Simulation summary

| Compound | System | Functional | Remark | Result |
|---|---|---|---|---|
| clean (110) surface of molybdenum | C atom (bonded to H and 2 C, and to Mo of the surface; one of 2 alike) of intact adsorbed Pt(MeCp)Me3, surface coverage 0.89 nm⁻² | RPBE ΔSCF on r2SCAN+rVV10 geometries | not checked against measurements; partly dissociated, with a bond stretched by over 18% | core-level C 1s binding-energy shift (relative to C bonded to H, 2 C and Pt in gaseous Pt(MeCp)Me3, 1.42, 1.43 and 2.33 Å from its heavy neighbours, after adding the adsorbate-free surface's work function) -1.91 eV |
| monoclinic (P21/c) HfO2 with Er on 6.25% of the cation sites and compensating vacancies on 1.56% of the O sites | stress-free, one quasi-random Hf30Er2O63 cell | HSE | not checked against measurements; 4f levels left out | computed band gap (counting any defect levels) 5.4 eV |
| the aqueous cleavage of the Ga-O bond of GaF2(H2O)-OGa(OH)2(H2O) (a cluster model of Ga2O3) by acid hydrolysis with H3O⁺ | 3 further explicit waters, etchant at 1 mol/L, hydrolysis | PBE0-D3(BJ)/SMD//B3LYP-D4 | this method missed its lab check; the change with temperature is unreliable; the metal has fewer neighbors than in many solids, so may react far more easily than its film; the metal may hold too few waters; ωB97M-V's barriers on metals are below measured ones; forms with a further bridge, which can be much lower, were left out | log10 of the Eyring rate per bond in s⁻¹ (80 °C, 1 mol/L of etchant) 7.9; log10 of the Eyring rate per bond in s⁻¹ (160 °C, 1 mol/L of etchant) 6.9 |
| reaction Co(cyclo[CCHCHCHCH])* → Co* + cyclo[CCHCHCHCH]* on Co/Si-terminated CoSi(100) | - | optB88-vdW//rev-vdW-DF2 | the same calculation in rev-vdW-DF2 missed its lab check; no saddle was found on the path | energy of the proposed path's top above the adsorbed reactant 1.92 eV |